Calculated properties

With CCSD(T) with measured sublimation enthalpies, we obtain for the overall reaction Ni(CH2CHCH2)2(g) + 12 O3(g) → Ni(s) + 6 CO2(g) + 5 H2(g) + 12 O2(g) a 298 K reaction enthalpy of -44.77 eV.

With ωB97M-V with measured sublimation enthalpies and rev-vdW-DF2's formation energy of the solid, we obtain for the reaction Ti(CH3)Cl3(g) + 7/2 SiH3CH3(g) → TiSi2(s) + 3/2 SiCl2(g) + 3 H2(g) + 9/2 CH4(g) (remark: this method missed its lab check) a 298 K reaction enthalpy of -0.74 eV.

Calculations on the reaction Ti(N(CH3)2)3Cp(g) + SiCl4(g) + 8 H2(g) → TiSi(s) + 3 HCN(g) + 8 CH4(g) + 4 HCl(g) with ωB97M-V with measured sublimation enthalpies and rev-vdW-DF2's formation energy of the solid (remark: this method missed its lab check) yield a 298 K reaction enthalpy of 0.35 eV.

Calculations on the reaction MoH2Cp2(g) + 2 SiH4(g) → MoSi2(s) + 10/3 CH3CCH(g) + 10/3 H2(g) with CCSD(T) with measured sublimation enthalpies and rev-vdW-DF2's formation energy of the solid yield a 298 K reaction enthalpy of 1.59 eV.

Calculations on the reaction Pt(CH3)3Cp(g) + 2 HCHO(g) → Pt(s) + 4 C2H2(g) + 2 CO(g) + 5 H2(g) with ωB97M-V with measured sublimation enthalpies (remark: this method missed its lab check) yield a 298 K reaction enthalpy of 7.19 eV.

Calculations on the reaction WBr5(g) → W(s) + 5/2 Br2(g) with CCSD(T) with measured sublimation enthalpies yield a 298 K reaction enthalpy of 3.06 eV.

With ωB97M(2) with measured sublimation enthalpies, we obtain for the reaction Rh(CH2CHCH2)3(g) + 9/4 chd(g) → Rh(s) + 15/4 C6H6(g) + 21/4 H2(g) (chd: 1,3-cyclohexadiene) (remark: the same calculation in ωB97M-V missed its lab check) a 298 K reaction enthalpy of -1.56 eV.

With ωB97M(2) with measured sublimation enthalpies and rev-vdW-DF2's formation energy of the solid, we obtain for the reaction 1/2 [RuCl2(CO)3]2(g) + 3 [Al(CH3)2Cl]2(g) → RuAl2(s) + 4 Al(CH3)Cl2(g) + 3 CO(g) + 8 CH3(g) (remark: the same calculation in ωB97M-V missed its lab check) a 298 K reaction enthalpy of 16.78 eV.

With ωB97M-V with measured sublimation enthalpies and rev-vdW-DF2's formation energy of the solid, we obtain for the reaction 3 Rh(acac)3(g) + 4 SiH3CH3(g) → Rh3Si4(s) + 9 CH3CCH(g) + 4 CH2CO(g) + 14 CO(g) + 43/2 H2(g) (acac: acetylacetonate) (remark: this method missed its lab check) a 298 K reaction enthalpy of 30.24 eV.

Calculations on the reaction 1/3 [CuCl]3(g) + 1/2 CH3CH2OH(g) → Cu(s) + 1/2 CH3CHO(g) + HCl(g) with ωB97M(2) with measured sublimation enthalpies (remark: the same calculation in ωB97M-V missed its lab check) yield a 298 K reaction enthalpy of 0.48 eV.

With ωB97M-V with measured sublimation enthalpies and rev-vdW-DF2's formation energy of the solid, we obtain for the reaction ScCp2Cl(g) + 5/2 SiH3N(CH3)2(g) → ScSi(s) + 25/4 C2H4(g) + SiH3Cl(g) + 5/2 HCN(g) + 1/2 SiH4(g) (remark: this method missed its lab check) a 298 K reaction enthalpy of 7.46 eV.

With ωB97M(2) with measured sublimation enthalpies and rev-vdW-DF2's formation energy of the solid, we obtain for the reaction 2 Ta(CH3)3Cl2(g) + 13/4 [AlH(CH3)2]2(g) → Ta2Al(s) + 3/2 Al(CH3)3(g) + 4 Al(CH3)2Cl(g) + 13/2 CH4(g) (remark: the same calculation in ωB97M-V missed its lab check) a 298 K reaction enthalpy of -5.39 eV.

Calculations on the reaction Ir(EtCp)(cod)(g) + 30 HCOOH(g) → Ir(s) + 45 CO(g) + 51/2 H2(g) + 15 H2O(g) (cod: 1,5-cyclooctadiene) with CCSD(T) with measured sublimation enthalpies yield a 298 K reaction enthalpy of 25.76 eV.

Calculations on the reaction Ni(tmeda)Cl2(g) + 11 AlH(CH3)2(g) → NiAl3(s) + 6 Al(CH3)3(g) + 2 Al(CH3)2Cl(g) + tmeda(g) + 11/2 H2(g) (tmeda: tetramethylethylenediamine) with ωB97M-V with measured sublimation enthalpies and rev-vdW-DF2's formation energy of the solid (remark: this method missed its lab check) yield a 298 K reaction enthalpy of -7.45 eV.

With CCSD(T) with measured sublimation enthalpies and rev-vdW-DF2's formation energy of the solid, we obtain for the reaction 5 MoH2Cp2(g) + 6 SiH3Cl(g) → Mo5Si3(s) + 10 CpH(g) + 3 SiCl2(g) + 9 H2(g) a 298 K reaction enthalpy of 0.23 eV.

Calculations on the reaction Ru(acac)3(g) + 23/2 O3(g) → Ru(s) + 15 CO2(g) + 21/2 H2O(g) (acac: acetylacetonate) with ωB97M-V with measured sublimation enthalpies (remark: this method missed its lab check) yield a 298 K reaction enthalpy of -96.47 eV.

Calculations on the reaction Co(acac)2(g) + 2 SiHCl3(g) + 3 H2(g) → CoSi2(s) + 2 CH3CCC(CH3)O(g) + 6 HCl(g) + 2 H2O(g) (acac: acetylacetonate) with ωB97M-V with measured sublimation enthalpies and rev-vdW-DF2's formation energy of the solid (remark: this method missed its lab check) yield a 298 K reaction enthalpy of 6.73 eV.

With ωB97M(2) with measured sublimation enthalpies and rev-vdW-DF2's formation energy of the solid, we obtain for the reaction 5 Ti(N(CH3)2)2Cl2(g) + 11 Si2Cl6(g) → Ti5Si3(s) + 19 SiCl4(g) + 10 CH3NCH2(g) + 5 H2(g) (remark: the same calculation in ωB97M-V missed its lab check) a 298 K reaction enthalpy of 11.35 eV.

Calculations on the reaction Co(Me-amd)2(g) + 7/4 SiH(CH3)3(g) → Co(s) + 7/4 Si(CH3)3(N(C(CH3)(NCH3))(CH3))(g) + 1/4 N2(g) + CH4(g) (Me-amd: N,N'-dimethylacetamidinate) with ωB97M-V with measured sublimation enthalpies (remark: this method missed its lab check) yield a 298 K reaction enthalpy of -2.96 eV.

With ωB97M-V with measured sublimation enthalpies and rev-vdW-DF2's formation energy of the solid, we obtain for the reaction Ti(N(CH3)2)4(g) + 6 Al(CH3)2Cl(g) + 5/2 H2(g) → Al3Ti(s) + 3 Al(CH3)Cl2(g) + 4 CH3NCH2(g) + 9 CH4(g) (remark: this method missed its lab check) a 298 K reaction enthalpy of -0.65 eV.

With ωB97M-V with measured sublimation enthalpies and rev-vdW-DF2's formation energy of the solid, we obtain for the reaction Cu(hfac)2(g) + 4 Al(CH3)3(g) → CuAl2(s) + 2 Al(hfac)(CH3)2(g) + 8/3 CH3CCH(g) + 20/3 H2(g) (hfac: hexafluoroacetylacetonate) (remark: this method missed its lab check) a 298 K reaction enthalpy of 2.04 eV.

With ωB97M(2) with measured sublimation enthalpies and rev-vdW-DF2's formation energy of the solid, we obtain for the reaction Cu(P(CH3)3)(acac)(g) + 2 [AlH(CH3)2]2(g) → CuAl(s) + Al(acac)(CH3)2(g) + 2 Al(CH3)3(g) + P(CH3)3(g) + 2 H2(g) (acac: acetylacetonate) (remark: the same calculation in ωB97M-V missed its lab check) a 298 K reaction enthalpy of -1.17 eV.

Calculations on the reaction 3 MoH2Cp2(g) + SiCl4(g) + 14 H2(g) → Mo3Si(s) + 15 C2H4(g) + 4 HCl(g) with CCSD(T) with measured sublimation enthalpies and rev-vdW-DF2's formation energy of the solid yield a 298 K reaction enthalpy of 1.00 eV.

With ωB97M(2) with measured sublimation enthalpies, we obtain for the reaction Mo((CH3)3CN)2Cl2(g) + 2 Al(CH3)3(g) → Mo(s) + 2 Al(CH3)2Cl(g) + 2 CH3C(CH2)CH3(g) + 1/2 HCN(g) + 3/4 H2(g) + 3/4 N2(g) + 3/2 CH4(g) (remark: the same calculation in ωB97M-V missed its lab check) a 298 K reaction enthalpy of -0.73 eV.

With ωB97M-V with measured sublimation enthalpies and rev-vdW-DF2's formation energy of the solid, we obtain for the reaction 3 Ni(EtCp)2(g) + 11/2 AlCl3(g) → Ni3Al(s) + 9/2 AlCl(g) + 21 C2H2(g) + 12 HCl(g) (remark: this method missed its lab check) a 298 K reaction enthalpy of 61.74 eV.

Calculations on the reaction Ni(dmap)2(g) + 3 Al(CH3)3(g) → NiAl(s) + 2 Al(dmap)(CH3)2(g) + 5 CH3(g) (dmap: 1-dimethylamino-2-propoxide) with ωB97M(2) with measured sublimation enthalpies and rev-vdW-DF2's formation energy of the solid (remark: the same calculation in ωB97M-V missed its lab check) yield a 298 K reaction enthalpy of 3.97 eV.

With ωB97M(2) with measured sublimation enthalpies and rev-vdW-DF2's formation energy of the solid, we obtain for the reaction Ni(acac)2(g) + 1/2 Si2Cl6(g) + 9/2 H2(g) → NiSi(s) + 2 CH2CHCHCCH2(g) + 3 HCl(g) + 4 H2O(g) (acac: acetylacetonate) (remark: the same calculation in ωB97M-V missed its lab check) a 298 K reaction enthalpy of 4.66 eV.

Calculations on the reaction Rh(CH2CHCH2)3(g) + Al(CH3)3(g) → RhAl(s) + 5/2 CH3CHCH2(g) + 9/4 C2H4(g) with ωB97M(2) with measured sublimation enthalpies and rev-vdW-DF2's formation energy of the solid (remark: the same calculation in ωB97M-V missed its lab check) yield a 298 K reaction enthalpy of -2.00 eV.

With ωB97M(2) with measured sublimation enthalpies and rev-vdW-DF2's formation energy of the solid, we obtain for the reaction 2 Ni(iPr-amd)2(g) + 7/2 [AlCl3]2(g) + 13/2 H2(g) → Ni2Al3(s) + 4 Al(iPr-amd)Cl2(g) + 13 HCl(g) (iPr-amd: N,N'-diisopropylacetamidinate) (remark: the same calculation in ωB97M-V missed its lab check) a 298 K reaction enthalpy of 5.09 eV.

With CCSD(T) with measured sublimation enthalpies and rev-vdW-DF2's formation energy of the solid, we obtain for the reaction Ni(Me-amd)2(g) + Si2H6(g) → NiSi2(s) + 2 HMe-amd(g) + 2 H2(g) (HMe-amd: N,N'-dimethylacetamidine, Me-amd: N,N'-dimethylacetamidinate) a 298 K reaction enthalpy of -2.63 eV.

With CCSD(T) with measured sublimation enthalpies and rev-vdW-DF2's formation energy of the solid, we obtain for the reaction TaH3Cp2(g) + 6 SiH2I2(g) → TaSi2(s) + cyclo[CH(SiH3)CHCHCHCH](g) + 3 SiI4(g) + 5/3 CH3CCH(g) + 31/6 H2(g) a 298 K reaction enthalpy of 1.13 eV.